crystal	space group	case	theory	m_Os at the fault-plane nearest site [μ_B]	local magnetic moment on Os in the bulk-like region away from the fault [μ_B]
Au	Fm-3m	Os on Au's site at the top of the slip by 1/6[11-2] on (111)	r²SCAN	1.37	1.09